Calculated properties

Calculations on orthorhombic Al$_{5}$Ag$_{3}$Ba (Cmcm) with r²SCAN yield an interband contribution to ε$_{2}$ at 0.5 eV of 53, an interband contribution to ε$_{2}$ at 0.75 eV of 45, an interband contribution to ε$_{2}$ at 1 eV of 44, an interband contribution to ε$_{2}$ at 1.25 eV of 36, an interband contribution to ε$_{2}$ at 1.5 eV of 31 and an interband contribution to ε$_{2}$ at 2 eV of 26.

Calculations on LiOsO4 (P2/c) with r²SCAN yield an interband contribution to ε$_{2}$ at 0.5 eV of 17, an interband contribution to ε$_{2}$ at 0.75 eV of 9.0, an interband contribution to ε$_{2}$ at 1 eV of 5.6, an interband contribution to ε$_{2}$ at 1.25 eV of 3.6, an interband contribution to ε$_{2}$ at 1.5 eV of 1.3 and an interband contribution to ε$_{2}$ at 2 eV of 0.07.

Calculations on Ir2ZrGa (I4/mmm) with r²SCAN yield an interband contribution to ε$_{2}$ at 0.5 eV of 1.6, an interband contribution to ε$_{2}$ at 0.75 eV of 3.5, an interband contribution to ε$_{2}$ at 1 eV of 4.7, an interband contribution to ε$_{2}$ at 1.25 eV of 8.2, an interband contribution to ε$_{2}$ at 1.5 eV of 11 and an interband contribution to ε$_{2}$ at 2 eV of 15.

Calculations on PdAg2S (Cmcm) with r²SCAN yield an interband contribution to ε$_{2}$ at 0.5 eV of 14, an interband contribution to ε$_{2}$ at 0.75 eV of 15, an interband contribution to ε$_{2}$ at 1 eV of 14, an interband contribution to ε$_{2}$ at 1.25 eV of 14, an interband contribution to ε$_{2}$ at 1.5 eV of 14 and an interband contribution to ε$_{2}$ at 2 eV of 10.

With r²SCAN, we obtain for monoclinic InNiLa (C2/m) an interband contribution to ε$_{2}$ at 0.5 eV of 43, an interband contribution to ε$_{2}$ at 0.75 eV of 37, an interband contribution to ε$_{2}$ at 1 eV of 29, an interband contribution to ε$_{2}$ at 1.25 eV of 27, an interband contribution to ε$_{2}$ at 1.5 eV of 23 and an interband contribution to ε$_{2}$ at 2 eV of 19.

Calculations on orthorhombic CoErC$_{2}$ (Amm2) with r²SCAN yield an interband contribution to ε$_{2}$ at 3 eV of 12 and an interband contribution to ε$_{2}$ at 5 eV of 5.5.

Calculations on tetragonal Zn$_{4}$AgPt$_{5}$ (P4/mmm) with r²SCAN yield an interband contribution to ε$_{2}$ at 3 eV of 10 and an interband contribution to ε$_{2}$ at 5 eV of 5.7.

With r²SCAN, we obtain for MgTiNb (P4/nmm) an interband contribution to ε$_{2}$ at 0.5 eV of 52, an interband contribution to ε$_{2}$ at 0.75 eV of 78, an interband contribution to ε$_{2}$ at 1 eV of 57, an interband contribution to ε$_{2}$ at 1.25 eV of 40, an interband contribution to ε$_{2}$ at 1.5 eV of 37 and an interband contribution to ε$_{2}$ at 2 eV of 19.

With r²SCAN, we obtain for orthorhombic Zn$_{5}$Au$_{4}$Sc$_{2}$ (Fmmm) an interband contribution to ε$_{2}$ at 3 eV of 13 and an interband contribution to ε$_{2}$ at 5 eV of 8.2.

Calculations on ScGaAl (P63/mmc) with r²SCAN yield an interband contribution to ε$_{2}$ at 3 eV of 19 and an interband contribution to ε$_{2}$ at 5 eV of 9.7.

Calculations on hexagonal PtMgPr (P-62m) with r²SCAN yield an interband contribution to ε$_{2}$ at 3 eV of 7.1 and an interband contribution to ε$_{2}$ at 5 eV of 7.2.

With r²SCAN, we obtain for orthorhombic SnInPtCa (Amm2) an interband contribution to ε$_{2}$ at 3 eV of 12 and an interband contribution to ε$_{2}$ at 5 eV of 6.2.

With r²SCAN, we obtain for Au2Sb (Cmcm) an interband contribution to ε$_{2}$ at 0.5 eV of 98, an interband contribution to ε$_{2}$ at 0.75 eV of 75, an interband contribution to ε$_{2}$ at 1 eV of 52, an interband contribution to ε$_{2}$ at 1.25 eV of 34, an interband contribution to ε$_{2}$ at 1.5 eV of 30 and an interband contribution to ε$_{2}$ at 2 eV of 19.

Calculations on CaRhGe3 (Cmmm) with r²SCAN yield an interband contribution to ε$_{2}$ at 3 eV of 11 and an interband contribution to ε$_{2}$ at 5 eV of 7.8.

With r2SCAN+rVV10, we obtain for BaSr3Ni (I4mm) an interband contribution to ε$_{2}$ at 3 eV of 4.6 and an interband contribution to ε$_{2}$ at 5 eV of 1.2.

Calculations on hexagonal Ga$_{5}$Ca$_{3}$Sr$_{2}$Si$_{5}$ (P-6m2) with r²SCAN yield an interband contribution to ε$_{2}$ at 0.5 eV of 35, an interband contribution to ε$_{2}$ at 0.75 eV of 18, an interband contribution to ε$_{2}$ at 1 eV of 10, an interband contribution to ε$_{2}$ at 1.25 eV of 9.6, an interband contribution to ε$_{2}$ at 1.5 eV of 7.0 and an interband contribution to ε$_{2}$ at 2 eV of 7.9.

With r²SCAN, we obtain for orthorhombic IrRh$_{5}$Sc$_{2}$ (Pbam) an interband contribution to ε$_{2}$ at 0.5 eV of 44, an interband contribution to ε$_{2}$ at 0.75 eV of 49, an interband contribution to ε$_{2}$ at 1 eV of 77, an interband contribution to ε$_{2}$ at 1.25 eV of 75, an interband contribution to ε$_{2}$ at 1.5 eV of 61 and an interband contribution to ε$_{2}$ at 2 eV of 22.

Calculations on AgInSbSe4 (Imma) with r2SCAN+rVV10 yield an interband contribution to ε$_{2}$ at 0.5 eV of 0.66, an interband contribution to ε$_{2}$ at 0.75 eV of 2.3, an interband contribution to ε$_{2}$ at 1 eV of 2.1, an interband contribution to ε$_{2}$ at 1.25 eV of 1.6, an interband contribution to ε$_{2}$ at 1.5 eV of 2.4 and an interband contribution to ε$_{2}$ at 2 eV of 3.5.

Calculations on orthorhombic AgSmAs$_{2}$ (Pnma) with r²SCAN yield an interband contribution to ε$_{2}$ at 3 eV of 14 and an interband contribution to ε$_{2}$ at 5 eV of 9.0.

Calculations on monoclinic Zn$_{5}$PdMg$_{6}$ (P2/m) with r²SCAN yield an interband contribution to ε$_{2}$ at 3 eV of 5.6 and an interband contribution to ε$_{2}$ at 5 eV of 2.3.

With r²SCAN, we obtain for Sc2Ga3Sn3 (Pmmm) an interband contribution to ε$_{2}$ at 0.5 eV of 78, an interband contribution to ε$_{2}$ at 0.75 eV of 67, an interband contribution to ε$_{2}$ at 1 eV of 56, an interband contribution to ε$_{2}$ at 1.25 eV of 44, an interband contribution to ε$_{2}$ at 1.5 eV of 39 and an interband contribution to ε$_{2}$ at 2 eV of 28.

Calculations on tetragonal Pt$_{6}$PdSb (P4/mmm) with r²SCAN yield an interband contribution to ε$_{2}$ at 3 eV of 15 and an interband contribution to ε$_{2}$ at 5 eV of 5.8.

Calculations on tetragonal CuYSb$_{2}$ (P4/nmm) with r²SCAN yield an interband contribution to ε$_{2}$ at 0.5 eV of 20, an interband contribution to ε$_{2}$ at 0.75 eV of 19, an interband contribution to ε$_{2}$ at 1 eV of 17, an interband contribution to ε$_{2}$ at 1.25 eV of 16, an interband contribution to ε$_{2}$ at 1.5 eV of 16 and an interband contribution to ε$_{2}$ at 2 eV of 17.

Calculations on WCrMnAl (F-43m) with r²SCAN yield an interband contribution to ε$_{2}$ at 0.5 eV of 18, an interband contribution to ε$_{2}$ at 0.75 eV of 18, an interband contribution to ε$_{2}$ at 1 eV of 11, an interband contribution to ε$_{2}$ at 1.25 eV of 11, an interband contribution to ε$_{2}$ at 1.5 eV of 17 and an interband contribution to ε$_{2}$ at 2 eV of 24.

With r²SCAN, we obtain for YZr5Ru6 (Cmmm) an interband contribution to ε$_{2}$ at 0.5 eV of 18, an interband contribution to ε$_{2}$ at 0.75 eV of 27, an interband contribution to ε$_{2}$ at 1 eV of 24, an interband contribution to ε$_{2}$ at 1.25 eV of 25, an interband contribution to ε$_{2}$ at 1.5 eV of 29 and an interband contribution to ε$_{2}$ at 2 eV of 21.

Calculations on orthorhombic PtRhMoTa (Pmmm) with r²SCAN yield an interband contribution to ε$_{2}$ at 0.5 eV of 33, an interband contribution to ε$_{2}$ at 0.75 eV of 28, an interband contribution to ε$_{2}$ at 1 eV of 33, an interband contribution to ε$_{2}$ at 1.25 eV of 35, an interband contribution to ε$_{2}$ at 1.5 eV of 34 and an interband contribution to ε$_{2}$ at 2 eV of 36.

With r²SCAN, we obtain for tetragonal ZnPd$_{4}$Sr$_{2}$Sb$_{3}$ (P-4m2) an interband contribution to ε$_{2}$ at 0.5 eV of 53, an interband contribution to ε$_{2}$ at 0.75 eV of 24, an interband contribution to ε$_{2}$ at 1 eV of 21, an interband contribution to ε$_{2}$ at 1.25 eV of 22, an interband contribution to ε$_{2}$ at 1.5 eV of 19 and an interband contribution to ε$_{2}$ at 2 eV of 11.

With r²SCAN, we obtain for orthorhombic AlRuCe (Pnma) an interband contribution to ε$_{2}$ at 3 eV of 22 and an interband contribution to ε$_{2}$ at 5 eV of 8.0.

Calculations on orthorhombic GaAu$_{6}$Ba$_{2}$Ge (Immm) with r²SCAN yield an interband contribution to ε$_{2}$ at 3 eV of 9.6 and an interband contribution to ε$_{2}$ at 5 eV of 4.9.

With r²SCAN, we obtain for orthorhombic Zr$_{3}$Sc (Pmmn) an interband contribution to ε$_{2}$ at 0.5 eV of 56, an interband contribution to ε$_{2}$ at 0.75 eV of 52, an interband contribution to ε$_{2}$ at 1 eV of 45, an interband contribution to ε$_{2}$ at 1.25 eV of 35, an interband contribution to ε$_{2}$ at 1.5 eV of 29 and an interband contribution to ε$_{2}$ at 2 eV of 27.

Calculations on tetragonal ZrTbSb (I4/mmm) with r2SCAN+rVV10 yield an interband contribution to ε$_{2}$ at 0.5 eV of 45, an interband contribution to ε$_{2}$ at 0.75 eV of 33, an interband contribution to ε$_{2}$ at 1 eV of 24, an interband contribution to ε$_{2}$ at 1.25 eV of 15, an interband contribution to ε$_{2}$ at 1.5 eV of 14 and an interband contribution to ε$_{2}$ at 2 eV of 14.

Calculations on cubic In$_{2}$Ca$_{6}$N (Fm-3m) with r²SCAN yield an interband contribution to ε$_{2}$ at 0.5 eV of 9.3, an interband contribution to ε$_{2}$ at 0.75 eV of 3.4, an interband contribution to ε$_{2}$ at 1 eV of 1.7, an interband contribution to ε$_{2}$ at 1.25 eV of 2.9, an interband contribution to ε$_{2}$ at 1.5 eV of 7.0 and an interband contribution to ε$_{2}$ at 2 eV of 15.